Simulation summary

* Ru-Al compound Ru2Al3 (I4/mmm, No. 139), randomly distributed substitutional Al on Ru sites, Ru-site fraction 30%, overall site fraction 12.0/100: LDA on PBEsol geometries density of states at the Fermi level 0.25 states/(eV atom)
* gas-phase dissociation Nb(NtBu)Br3⁺ → NbBr3 + NtBu⁺ (rearranged): ωB97M-V//ωB97X-D3(BJ) (remark: not checked against measurements; the double hybrid and the other functionals disagree) fragmentation energy at 0 K 2.21 eV
* a-TiO2 (4.1 OH/nm²), reaction O-H* + MoOCl4 → O-MoOCl3* + HCl, surface cell area 1.46 nm², p = 10 Pa: transition-state theory on optB88-vdW//r2SCAN+rVV10 (remark: not checked against measurements; one patch of a glass that a learned potential made; with estimated vibrations) activation energy from the local Arrhenius slope for gaseous product desorption at 250 °C 0.42 eV, log10 of the first-order rate constant for desorption of the gaseous product in s⁻¹ at 250 °C 11.9
* zinc-blende GaAs (F-43m), interstitial Si: DD-RSH-CAM (remark: a lower state may be missing; the guest may have taken a host atom's site; spin-orbit coupling matters here, and is left out; this method missed its lab check) (2+/0) transition level above the valence band 1.04 eV, (2+/0) transition level below the conduction band 0.53 eV
* N atom transfer from adsorbed CH3N to the Si-terminated (112) surface of tetragonal MoSi2, leaving CH3*: harmonic transition-state theory on rev-vdW-DF2 (remark: this method missed its lab check on barriers; the surface itself rearranges) log10 of the site-normalized backward rate constant in s⁻¹ at unit coverages, 300 °C -10.0
* N-for-O substitution in amorphous In-Zn oxide with 1 In to every 2 Zn, charge 0, with N bonded to Zn at 1.95 Å, Zn at 1.95 Å, Zn at 1.96 Å, In at 2.12 Å: r²SCAN (remark: a learned potential made the glass) q_Bader of that N -1.31 e
* Ge (germanium) (Fd-3m, No. 227), extrinsic-type stacking fault on the (111) plane: HSE06 on r2SCAN geometries (remark: not checked against measurements) planar fault energy 64.5 mJ/m²
* lithium–indium neutral-atom pair in isolation, lowest state found, referenced to the free atoms: scalar-relativistic Hartree-Fock (remark: not checked against measurements) E_int at R = 0.1 Å 9842.6 eV, E_int at R = 0.125 Å 6784.8 eV, E_int at R = 0.15 Å 4936.3 eV, E_int at R = 0.2 Å 2933.9 eV, E_int at R = 0.25 Å 1894.1 eV, E_int at R = 0.3 Å 1262.3 eV
* As dangling bond (backed by one As, one Ga and one In) with added OH near the interface of Al2O3 on As-terminated In0.5Ga0.5As(001), 0.9 Å deep in In0.5Ga0.5As, interface 1, top As-terminated In0.5Ga0.5As(001)/Al2O3 interface: HSE06 (remark: one site in one model; the passivant doesn't stay bonded at the defect; the defect moves or rebonds away from this site; this method missed its lab check) isotropic As-75 hyperfine coupling constant of the atom with the largest spin density, charge state -1 212.6 MHz
* carbon–mercury neutral-atom pair in isolation, lowest state found, referenced to the free atoms: scalar-relativistic ωB97M-V (remark: not checked against measurements) E_int at R = 1.1 Å 33.92 eV, E_int at R = 1.2 Å 21.03 eV, E_int at R = 1.3 Å 12.86 eV, E_int at R = 1.4 Å 7.660 eV, E_int at R = 1.5 Å 4.365 eV, E_int at R = 1.6 Å 2.295 eV
* additional F atom in a-Ti35Si22N43, in one cell, at the most stable site, with nearby atoms Ti 2.02, Ti 2.02, N 2.59 Å away, without zero-point energy: RPBE on rescaled r2SCAN geometries (remark: not checked against measurements; a learned potential made the glass) E_sol (most stable site, per atom, vs. F2 gas) -3.63 eV
* reaction acac* + HI* → Hacac* + I* on Ru(0001), Hacac: acetylacetone (enol), acac: acetylacetonate: r2SCAN+rVV10//rev-vdW-DF2 (remark: the same calculation in rev-vdW-DF2 missed its lab check; a lower minimum lies just before the saddle; the top lies below the separated reactants or products) energy barrier measured from the isolated adsorbed reactants -0.12 eV
* clean, distorted cubic TaN(100) surface, F atom (in F6Mo; bonded to Mo; one of 2 alike) of reacted MoF6 (split into F5Mo (on N and Ta) and F (on Ta)), surface concentration Γ = 0.65 nm⁻²: r2SCAN ΔSCF on r2SCAN+rVV10 geometries (remark: its lab check passed, but had no case like this; the thin slab distorts; the surface is metastable, as it has a lower form; the slab is probably too thin, so it may be 0.4 eV off; other products may be lower) F 1s XPS peak position on a Fermi-referenced binding-energy scale calibrated with one measured line 683.43 eV
* H-terminated Si(110) (except at the reaction site), reaction CH3* + H* → CH4(g) (recombinative desorption) at two top atoms that surface each other across a trough (Si-CH3 and Ge-H), 1.25 nm² surface cell: rev-vdW-DF2//r2SCAN+rVV10 (remark: not checked against measurements) energy of reaction including desorption of the gaseous product 1.66 eV, reaction energy (to the adsorbed products, before desorption) 1.56 eV, energy cost of releasing the product molecule from the surface into the gas phase 0.11 eV
* Hf (P63/mmc), H migration by the interstitial mechanism, at the highest saddle for diffusion in three dimensions, H next to 3 Hf: r²SCAN H Bader charge -0.82 e, QTAIM atomic basin volume of H 6.1 Å3
* amorphous oxide with a metal composition of In:Ga:Zn = 5:1:6, O atom (of a hydroxyl; neighbours In at 2.10 Å (which has 4 O), In at 2.26 Å (6 O); H at 0.979 Å; 0.98 Å from the defect) at interstitial H (charge +1; as a hydroxyl; nearest metals Zn at 2.5 Å, Zn at 2.6 Å, In at 2.6 Å, In at 2.6 Å and In at 2.8 Å): r2SCAN ΔSCF (remark: a learned potential made the glass; without the cell's charged background, about 0.2 eV higher per unit of positive charge) O 1s XPS binding energy shift vs. the mean over O atoms in the defect-free film 1.82 eV